Calculated properties

Task: estimate the PBEsol+DMFT result for ordered Ti0.75Zr0.25 (Cmmm).
Answer: largest lasting moment of a d shell in the paramagnet 0.290 μB, largest instantaneous moment of a d shell 1.701 μB and mass enhancement of the quasiparticles 1.233

Q: What does OFR2 give for Mo3Pt2Ta3 (R32)?
A: The volume is 16.2 Å³ per atom.

Task: estimate the r2SCAN result for Ag2Br3Cl2Cs3 (I4/mmm) (remark: without LO-TO splitting).
Answer: highest zone-center phonon frequency 194 cm⁻¹

Q: What does PBEsol give for NiPtSi (P4_2/mmc)?
A: The density of states within about 0.2 eV of the Fermi level is 0.360 states/eV per atom, the Drude plasma energy (mean over directions) is 6.050 eV, the Drude plasma energy (in the basal plane) is 5.206 eV, the Drude plasma energy (along c) is 7.457 eV, the resistivity times mean free path, ρλ (mean over directions) is 10.91 10⁻¹⁶ Ω m² and the resistivity times mean free path, ρλ (in the basal plane) is 16.21 10⁻¹⁶ Ω m².